With DD-PBE0 on HSE06 geometries, we obtain for C on O's site next to interstitial F in α-quartz SiO2 (P3221) (charge 0, spin 1/2, about C1 symmetry, nucleus: F with 1 C at 1.36 Å, part of the defect, 1.36 Å from the atom with the most spin) a ¹⁹F isotropic hfc constant of 171 MHz, an anisotropic hf coupling A<sub>aniso</sub> of ¹⁹F (A∥ = A<sub>iso</sub> + 2A_aniso) of 217 MHz and a Voronoi spin population of the atom of 0.093 electrons.